DFT-r2SCAN predicts that Ag3In2(PO4)3 [C2/c] has a nearest neighbours (P–O) of 1.51 Å, a nearest neighbours (In–O) of 2.11 Å and a nearest neighbours (Ag–O) of 2.40 Å.
r2SCAN+U predicts that Na2LiNiF6 (sodium lithium nickel fluoride) [#139] has a nearest neighbours (Ni–F) of 1.77 Å, a nearest neighbours (Li–F) of 1.94 Å and a nearest neighbours (Na–F) of 2.67 Å.
DFT-r2SCAN gives Pd4Au2Sn intermetallic [#1] a nearest neighbours (Pd–Sn) of 2.65 Å, a nearest neighbours (Pd–Au) of 2.75 Å and a nearest neighbours (Pd–Pd) of 2.77 Å.
DFT-r2SCAN predicts that BaCu3Si2 [C2/m] has a nearest neighbours (Cu–Si) of 2.35 Å and a nearest neighbours (Ba–Si) of 3.27 Å.
r2SCAN+U+rVV10 gives KNaFe2I8 (potassium sodium iron iodide) [#12] a nearest neighbours (Fe–I) of 2.54 Å, a nearest neighbours (Na–I) of 3.12 Å and a nearest neighbours (K–I) of 3.51 Å.
DFT-r2SCAN gives BaAgZrF7 (barium silver zirconium fluoride) [#62] a nearest neighbours (Zr–F) of 2.06 Å, a nearest neighbours (Ag–F) of 2.50 Å and a nearest neighbours (Ba–F) of 2.75 Å.
DFT-r2SCAN predicts that SrRhCuSi2 [I-4m2] has a nearest neighbours (Cu–Si) of 2.41 Å, a nearest neighbours (Rh–Si) of 2.41 Å and a nearest neighbours (Sr–Si) of 3.23 Å.
r2SCAN+rVV10 gives BaSrMnSe3 (barium strontium manganese selenide) [#62] a nearest neighbours (Mn–Se) of 2.51 Å, a nearest neighbours (Sr–Se) of 3.06 Å and a nearest neighbours (Ba–Se) of 3.28 Å.
DFT-r2SCAN predicts that MnCu8Zn2 intermetallic [#2] has a nearest neighbours (Cu–Cu) of 2.53 Å, a nearest neighbours (Cu–Zn) of 2.54 Å and a nearest neighbours (Mn–Cu) of 2.58 Å.
r2SCAN+rVV10 predicts that Sr5GeSb2 [Pnma] has a nearest neighbours (Sr–Ge) of 3.07 Å and a nearest neighbours (Sr–Sb) of 3.41 Å.
DFT-r2SCAN gives Ti2Ir3Pt3 intermetallic [#47] a nearest neighbours (Ti–Ir) of 2.70 Å, a nearest neighbours (Ir–Pt) of 2.72 Å and a nearest neighbours (Pt–Pt) of 2.74 Å.
DFT-r2SCAN predicts that Y3Rh2Ge7 (yttrium rhodium germanide) [#65] has a nearest neighbours (Rh–Ge) of 2.39 Å and a nearest neighbours (Y–Ge) of 3.01 Å.